DFT results

- Si2 Ta3 W1 in C2, +2.4% shear, axes [001] and [010]: DFT-r2SCAN nearest-neighbor distance averaged over all atoms 2.563 Å, smallest first-neighbour distance of tungsten 2.537 Å, maximum first-shell bond length around tungsten 3.309 Å
- brookite titanium dioxide in Pbca, +3% strain along the [010] axis, no transverse cell relaxation: DFT-PBE nearest-neighbor distance averaged over all atoms 1.897 Å, smallest first-neighbour distance of oxygen 1.877 Å, maximum first-shell bond length around oxygen 2.131 Å
- Cd1 Ga4 O8 Zn1 in F4̄3m, under biaxial strain of -3.6% in the (110) plane, other dimensions fixed: DFT-PBEsol nearest-neighbor distance averaged over all atoms 1.950 Å, smallest first-neighbour distance of gallium 1.937 Å, maximum first-shell bond length around gallium 2.000 Å
- Nb3 Ta1 in Fm3̄m, keeping the TaW₃ lattice: DFT-PBEsol nearest-neighbor distance averaged over all atoms 2.755 Å, average of the 8 shortest interatomic distances from the Nb site 2.755 Å
- Hf1 O6 Sn1 Zn2 in R3, under biaxial strain of +2% in the (0001) plane, other dimensions fixed: DFT-PBEsol (remark: doubtful: the cells may differ in a second way, such as a distortion that only some of them made, so their differences needn't come from the stated change) nearest-neighbor distance averaged over all atoms 1.992 Å, smallest first-neighbour distance of tin 2.090 Å, maximum first-shell bond length around tin 2.093 Å
- PbSi5Ge4C2 in Cm, +1.5% biaxial strain in the (001) plane, other dimensions held: DFT-r2SCAN nearest-neighbor distance averaged over all atoms 2.156 Å, smallest first-neighbour distance of lead 2.405 Å, maximum first-shell bond length around lead 2.676 Å
- TiRh in Pm-3m, on the lattice of FeRh: DFT-PBEsol nearest-neighbor distance averaged over all atoms 2.576 Å, average of the 8 shortest interatomic distances from the Ti site 2.576 Å
- S1 Se4 Sn5 in Immm, keeping the Ge₅SSe₄ lattice: DFT-r2SCAN nearest-neighbor distance averaged over all atoms 2.768 Å, average of the 6 shortest interatomic distances from the Sn site 2.787 Å
- Mo1 Ni1 P2 in P6₃/mmc, +2.4% strain along the [0001] axis, no transverse cell relaxation: DFT-PBE nearest-neighbor distance averaged over all atoms 2.369 Å, smallest first-neighbour distance of phosphorus 2.331 Å, maximum first-shell bond length around phosphorus 2.483 Å
- Pb2 S1 Te1 in R3̄m, keeping the In₂TeS lattice: DFT-r2SCAN nearest-neighbor distance averaged over all atoms 2.920 Å, average of the 6 shortest interatomic distances from the Pb site 2.974 Å
- Br6 Co1 Mn1 Tl2 in P3̄m1, under biaxial strain of +2.25% in the (0001) plane, other dimensions fixed: DFT-PBE nearest-neighbor distance averaged over all atoms 2.775 Å, smallest first-neighbour distance of thallium 3.419 Å, maximum first-shell bond length around thallium 3.855 Å
- Ca1 O6 Ru2 Sr1 in I4̄2m, under biaxial strain of +3% in the (100) plane, other dimensions fixed: DFT-PBE nearest-neighbor distance averaged over all atoms 2.138 Å, smallest first-neighbour distance of ruthenium 2.024 Å, maximum first-shell bond length around ruthenium 2.061 Å
- Au1 Mg2 Ni1 in P4/mmm, under biaxial strain of +1% in the (110) plane, other dimensions fixed: DFT-PBE nearest-neighbor distance averaged over all atoms 2.782 Å, smallest first-neighbour distance of magnesium 2.782 Å, maximum first-shell bond length around magnesium 3.349 Å
- Ge1 Pt3 Si2 Ti3 in P6̄2m, under biaxial strain of +2% in the (0001) plane, other dimensions fixed: DFT-r2SCAN nearest-neighbor distance averaged over all atoms 2.539 Å, smallest first-neighbour distance of germanium 2.614 Å, maximum first-shell bond length around germanium 2.727 Å
- Mo1 S1 Se3 Ta1 in P3m1, under biaxial strain of +1% in the (0001) plane, other dimensions fixed: PBE+D3(BJ) nearest-neighbor distance averaged over all atoms 2.525 Å, smallest first-neighbour distance of tantalum 2.464 Å, maximum first-shell bond length around tantalum 2.596 Å
- Cr2 I1 P1 in Pmn2₁, +2% strain along the [001] axis, no transverse cell relaxation: DFT-PBE nearest-neighbor distance averaged over all atoms 2.567 Å, smallest first-neighbour distance of chromium 2.401 Å, maximum first-shell bond length around chromium 2.477 Å
- Ba2Ti2Se3Te3 in P-6m2, on the lattice of Ba2Zr2Se3Te3: DFT-PBE nearest-neighbor distance averaged over all atoms 2.897 Å, average of the 8 shortest interatomic distances from the Ti site 2.853 Å
- Al7 As8 Ga1 in P4̄m2, under biaxial strain of +3% in the (001) plane, other dimensions fixed: DFT-r2SCAN nearest-neighbor distance averaged over all atoms 2.506 Å, smallest first-neighbour distance of aluminum 2.505 Å, maximum first-shell bond length around aluminum 2.509 Å
- InGaZnO4 in R3m, +3.38% shear strain between [0001] and [1-100]: DFT-PBEsol nearest-neighbor distance averaged over all atoms 1.984 Å, smallest first-neighbour distance of gallium 1.915 Å, maximum first-shell bond length around gallium 1.974 Å
- TiMoCo4 in P-6m2, +1.2% shear strain between [0001] and [1-100]: DFT-PBE nearest-neighbor distance averaged over all atoms 2.436 Å, smallest first-neighbour distance of molybdenum 2.681 Å, maximum first-shell bond length around molybdenum 2.901 Å
- Al1 Co1 Cu2 in P4mm, keeping the CoNiCu₂ lattice: DFT-PBEsol nearest-neighbor distance averaged over all atoms 2.437 Å, average of the 12 shortest interatomic distances from the Al site 2.485 Å
- Mo2S2SeTe in P3m1, +2% uniaxial strain along [11-20], other dimensions held: PBE+D3(BJ) nearest-neighbor distance averaged over all atoms 2.498 Å, smallest first-neighbour distance of sulfur 2.424 Å, maximum first-shell bond length around sulfur 2.441 Å
- S1 Se2 Sn2 Te1, 2D sheet: PBE+D3(BJ) nearest-neighbor distance averaged over all atoms 2.733 Å, vertical distance between the top and bottom atoms 9.521 Å, a 3.837 Å, average of the 6 shortest interatomic distances from the Sn site 2.757 Å
- Ba₂AlTaO₆ (barium aluminum tantalate) in P4/mmm, +3.6% shear, axes [100] and [001]: DFT-r2SCAN nearest-neighbor distance averaged over all atoms 2.126 Å, smallest first-neighbour distance of aluminum 2.003 Å, maximum first-shell bond length around aluminum 2.032 Å
- RuIr2NbO8 in Imm2, +3% shear strain between [100] and [010]: DFT-PBEsol nearest-neighbor distance averaged over all atoms 1.971 Å, smallest first-neighbour distance of oxygen 1.940 Å, maximum first-shell bond length around oxygen 2.059 Å
- Mo1 O6 Te1 in P2₁/m, keeping the WMoO₆ lattice: rev-vdW-DF2 nearest-neighbor distance averaged over all atoms 1.832 Å, average of the 5 shortest interatomic distances from the Te site 1.948 Å
- Hf3 N8 Si3 in R3̄m, keeping the Ge₃Si₃N₈ lattice: DFT-PBE nearest-neighbor distance averaged over all atoms 1.794 Å, average of the 6 shortest interatomic distances from the Hf site 2.062 Å
- Al1 Rh1 Ru1 in I4mm, keeping the RuCuAl lattice: DFT-PBE nearest-neighbor distance averaged over all atoms 2.533 Å, average of the 14 shortest interatomic distances from the Rh site 2.768 Å
- Co1 Mn1 in R3̄m, +2.4% shear, axes [112̄0] and [0001]: DFT-PBEsol nearest-neighbor distance averaged over all atoms 2.408 Å, smallest first-neighbour distance of cobalt 2.408 Å, maximum first-shell bond length around cobalt 2.456 Å
- As4 B1 Sb3 in Amm2, keeping the BAl₃As₄ lattice: DFT-PBEsol nearest-neighbor distance averaged over all atoms 2.320 Å, average of the 4 shortest interatomic distances from the Sb site 2.667 Å
- NbSb2 in C2/m, +1.6% biaxial strain in the (010) plane, other dimensions held: DFT-r2SCAN nearest-neighbor distance averaged over all atoms 2.895 Å, smallest first-neighbour distance of antimony 2.862 Å, maximum first-shell bond length around antimony 3.075 Å
- F6 W1 Zn1 in R3̄, keeping the MnWF₆ lattice: DFT-PBE nearest-neighbor distance averaged over all atoms 1.999 Å, average of the 6 shortest interatomic distances from the Zn site 2.060 Å